YGaTe2 (space group R-3m, rhombohedral); r2SCAN+D4; net magnetic moment μ: 0.0 μB per atom